DFT results

r²SCAN run on tetragonal In3MgNa4 (#115) finished: C_abs/V of a small sphere in water (400–700 nm) = 12 μm²/μm³, C_abs/V of a small sphere in water (700–1350 nm) = 4.4 μm²/μm³
r²SCAN run on tetragonal Ge3Ir4VY2 (#115) finished: formation enthalpy = -0.83 eV per atom
r2SCAN+U shifted to the HSE06 gap run on NaMnMoF6 (P-31c) finished: n_∞ = 1.51, electronic dielectric constant = 2.29, refractive index at a wavelength of 589 nm = 1.53, long-wavelength Δn = 0.040, double refraction for 589 nm light = 0.042, Abbe number V_d = 61
r²SCAN run on tetragonal B2CPt2Y (#139) finished: C 2p PDOS per atom integrated over occupied states = 3.4, occupied C 2p band center relative to the Fermi level = -4.83 eV
r²SCAN run on orthorhombic Ni3PdV2 (#25) finished: bulk modulus = 214 GPa
r2SCAN+U+rVV10 run on monoclinic Br5CdInMn (#15) finished: ⟨q_Bader⟩(Cd) = 1.10 e, ⟨q_Bader⟩(Mn) = 1.31 e, ⟨q_Bader⟩(In) = 0.77 e, ⟨q_Bader⟩(Br) = -0.64 e
r²SCAN run on monoclinic Cu5Ni (#12) finished: V_zz(Ni) = 0.28 ×10²¹ V/m², Ni quadrupolar asymmetry parameter η_Q = 0.70, Ni NQCC (absolute value) = 1.10 MHz, position of the highest-frequency peak in the nickel NQR spectrum = 0.594 MHz
r2SCAN+U run on orthorhombic CrIn2O8Pu (#65) finished: Pu 6d PDOS per atom integrated over occupied states = 1.5, barycentre of the filled part of the Pu 6d band referenced to the valence band edge E_v = -4.25 eV, Pu 5f PDOS per atom integrated over occupied states = 4.7, barycentre of the filled part of the Pu 5f band referenced to the valence band edge E_v = -2.30 eV, O 2p PDOS per atom integrated over occupied states = 4.7, barycentre of the filled part of the O 2p band referenced to the valence band edge E_v = -3.06 eV
r²SCAN run on cubic MgPd2Sn (#225) finished: spectral reflectance R(λ) at 450 nm = 33 %, spectral reflectance R(λ) at 550 nm = 23 %, spectral reflectance R(λ) at 633 nm = 74 %, spectral reflectance R(λ) at 650 nm = 80 %
r²SCAN run on hexagonal N2PTi4Zn (#187) finished: imaginary part of the interband dielectric function at 0.5 eV = 60, imaginary part of the interband dielectric function at 0.75 eV = 54, imaginary part of the interband dielectric function at 1 eV = 44, imaginary part of the interband dielectric function at 1.25 eV = 29, imaginary part of the interband dielectric function at 1.5 eV = 24, imaginary part of the interband dielectric function at 2 eV = 19
r²SCAN run on rhombohedral AlAu4MgSc2 (#166) finished: Sc 3d contribution to N(E_F) in states per eV per Sc atom = 0.88, Au 5d contribution to N(E_F) in states per eV per Au atom = 0.086, Al 3p contribution to N(E_F) in states per eV per Al atom = 0.39
r²SCAN run on rhombohedral Al9Mg5 (#166) finished: C_abs/V of a small sphere in water (400–700 nm) = 5.2 μm²/μm³, C_abs/V of a small sphere in water (700–1350 nm) = 1.5 μm²/μm³
GW (G₀W₀@r2SCAN) run on monoclinic Cu2GeS3 (Cc) finished: Z factor at the valence band edge = 0.68, Z(CBM) = 0.73
r²SCAN run on rhombohedral AuPd2Sn4 (#166) finished: C_abs/V of a small sphere in water (400–700 nm) = 12 μm²/μm³, C_abs/V of a small sphere in water (700–1350 nm) = 4.0 μm²/μm³
r²SCAN run on tetragonal CaPd3 (#139) finished: Drude plasma energy ħΩ_p = 3.65 eV, Fermi velocity v_F (rms) = 3.71 ×10⁵ m/s, bulk resistivity × electron mean free path = 19.2 ×10⁻¹⁶ Ω m², smallest intraband plasma frequency = 2.49 eV, largest principal plasma frequency = 4.11 eV, resistivity × MFP along the best axis = 15.6 ×10⁻¹⁶ Ω m²
r²SCAN run on hexagonal AlC2Hf4O (#187) finished: mean interband ε″ (800–2500 nm) = 25